Simulation summary

Task: estimate the MACE-MPA-0 (machine-learned potential) result for Ga₂Al₂PSb₃ (C2, no. 5) (in the Ga₂Al₂AsSb₃ lattice).
Answer: G_Hill 28.13 GPa, Young's modulus E in the Hill approximation 70.11 GPa, Hill-averaged Poisson ratio 0.246, longitudinal sound speed in the polycrystalline material 4.383 km/s, vt (polycrystal) 2.543 km/s and ΘD (elastic) 276.2 K

Q: What does SevenNet-l3i5+D3(BJ) (machine-learned potential) give for SnAu₂F₈ (P-1, no. 2)?
A: The G_Hill is 7.14 GPa, the Young's modulus E in the Hill approximation is 19.27 GPa and the Hill-averaged Poisson ratio is 0.350.

Task: estimate the PET-OMat-S+D3(BJ) (machine-learned potential) result for Ca₄BiTe₂Br (P2, no. 3).
Answer: G_Hill 23.16 GPa, Young's modulus E in the Hill approximation 57.61 GPa, frequency of the highest optical mode at Γ in the computed cell 226.2 cm-1, relative energy E_rel (reference: I4/mmm ordering) 8.490 meV per atom, Hill-averaged Poisson ratio 0.244 and longitudinal sound speed in the polycrystalline material 3.813 km/s

Task: estimate the SevenNet-l3i5 (machine-learned potential) result for VTi₅ZrN₇ (R3m, no. 160).
Answer: G_Hill 119.4 GPa, Young's modulus E in the Hill approximation 314.6 GPa, single-crystal elastic constant C11 436.6 GPa, single-crystal elastic constant C12 212.3 GPa, single-crystal elastic constant C13 214.5 GPa and single-crystal elastic constant C33 419.4 GPa

Q: What does optB88-vdW give for BiSF (P6₃mc, no. 186) (in the BiSeF lattice)?
A: The G_Hill is 10.65 GPa, the Young's modulus E in the Hill approximation is 27.14 GPa, the single-crystal elastic constant C11 is 80.41 GPa, the single-crystal elastic constant C12 is 26.71 GPa and the single-crystal elastic constant C13 is 17.48 GPa.

Task: estimate the DFT (PBEsol) result for Hg2STe (Pmc21) (on the lattice of Cd2STe).
Answer: G_Hill 12.30 GPa, Young's modulus E in the Hill approximation 34.30 GPa, Hill-averaged Poisson ratio 0.394, longitudinal sound speed in the polycrystalline material 2.973 km/s, vt (polycrystal) 1.242 km/s and ΘD (elastic) 135.8 K

Task: estimate the DFT (PBEsol) result for NaCaIrH₆ (P4₂/mmc, no. 131).
Answer: G_Hill 30.98 GPa, Young's modulus E in the Hill approximation 76.03 GPa, frequency of the highest optical mode at Γ in the computed cell 2041 cm-1, relative energy E_rel (reference: F-43m ordering) 5.667 meV per atom, Hill-averaged Poisson ratio 0.227 and longitudinal sound speed in the polycrystalline material 4.285 km/s

Task: estimate the DFT (PBEsol) result for RbNbO₃ (R3m, no. 160) (in the KNbO₃ lattice).
Answer: G_Hill 58.15 GPa, Young's modulus E in the Hill approximation 155.2 GPa, single-crystal elastic constant C11 277.5 GPa, single-crystal elastic constant C12 112.2 GPa and single-crystal elastic constant C13 87.52 GPa

Q: What does PET-OMat-S (machine-learned potential) give for Mg₃CdHf₄Pd₆ (Pm, no. 6)?
A: The G_Hill is 29.79 GPa, the Young's modulus E in the Hill approximation is 81.70 GPa, the Hill-averaged Poisson ratio is 0.371, the longitudinal sound speed in the polycrystalline material is 3.902 km/s, the vt (polycrystal) is 1.765 km/s and the ΘD (elastic) is 221.8 K.

Task: estimate the PET-OMAD-S (machine-learned potential) result for CaIn₂SrCl₆ (R3, no. 146).
Answer: G_Hill 7.03 GPa, Young's modulus E in the Hill approximation 18.92 GPa, single-crystal elastic constant C11 34.33 GPa, single-crystal elastic constant C12 23.44 GPa, single-crystal elastic constant C13 15.83 GPa and single-crystal elastic constant C33 19.87 GPa

Q: What does rigid-ion Morse (force field) give for Sr₄Si₃O₁₀ (I4/mmm, no. 139)?
A: The G_Hill is 66.92 GPa, the Young's modulus E in the Hill approximation is 177.7 GPa, the single-crystal elastic constant C11 is 205.7 GPa, the single-crystal elastic constant C12 is 145.6 GPa, the single-crystal elastic constant C13 is 155.0 GPa and the single-crystal elastic constant C33 is 232.8 GPa.

Q: What does PET-OMat-S (machine-learned potential) give for CaOsCoC₂ (I-4m2, no. 119)?
A: The G_Hill is 48.81 GPa, the Young's modulus E in the Hill approximation is 128.4 GPa, the single-crystal elastic constant C11 is 253.1 GPa, the single-crystal elastic constant C12 is 136.0 GPa, the single-crystal elastic constant C13 is 47.49 GPa and the single-crystal elastic constant C33 is 150.8 GPa.

Q: What does SevenNet-l3i5 (machine-learned potential) give for RuRh₄Ni (Amm2, no. 38)?
A: The G_Hill is 70.00 GPa, the Young's modulus E in the Hill approximation is 191.2 GPa, the Hill-averaged Poisson ratio is 0.366, the longitudinal sound speed in the polycrystalline material is 5.385 km/s, the vt (polycrystal) is 2.476 km/s and the ΘD (elastic) is 345.9 K.

Q: What does MACE-MPA-0 (machine-learned potential) give for BaPtIrSi2 (I-4m2) (remark: doubtful: it relaxed to a cell whose proportions differ from the given one's by over 8%)?
A: The G_Hill is 35.31 GPa, the Young's modulus E in the Hill approximation is 89.50 GPa, the single-crystal elastic constant C11 is 141.4 GPa, the single-crystal elastic constant C12 is 46.42 GPa, the single-crystal elastic constant C13 is 44.07 GPa and the single-crystal elastic constant C33 is 66.53 GPa.

Q: What does SevenNet-l3i5 (machine-learned potential) give for In₃Ga₂N₅ (I-4m2, no. 119)?
A: The G_Hill is 60.06 GPa, the Young's modulus E in the Hill approximation is 157.9 GPa, the single-crystal elastic constant C11 is 245.6 GPa, the single-crystal elastic constant C12 is 60.38 GPa, the single-crystal elastic constant C13 is 118.8 GPa and the single-crystal elastic constant C33 is 189.7 GPa.

Q: What does MACE-MPA-0 (machine-learned potential) give for Nb₃TaRu₄ (P4/mmm, no. 123)?
A: The G_Hill is 59.42 GPa, the Young's modulus E in the Hill approximation is 161.4 GPa, the single-crystal elastic constant C11 is 310.4 GPa, the single-crystal elastic constant C12 is 111.0 GPa, the single-crystal elastic constant C13 is 132.4 GPa and the single-crystal elastic constant C33 is 343.4 GPa.